monoclinic monocalcium gallate, (100) surface plane, terminated by half a layer of Ca over O; DFT-r2SCAN; specific surface energy 1.2 J/m2
SnBe2GeP4 (space group I-4, no. 82), (110) surface plane, terminated by P over BeGe, from the bulk band edges; DFT-HSE06; ionization potential 5.8 eV
AgTiZr2 (space group P4/mmm, no. 123), (101) surface plane, terminated by half a layer of Ti over Zr; DFT-r2SCAN; average surface stress (f_xx + f_yy)/2 (positive in tension) 2.0 N/m
Cd4TeSeS2 (space group I-42m), Te vacancy; DD-RSH-CAM (remark: further charges may be stable); transition level (2+/0) above E_v 1.36 eV; transition level (2+/0) below E_c 0.67 eV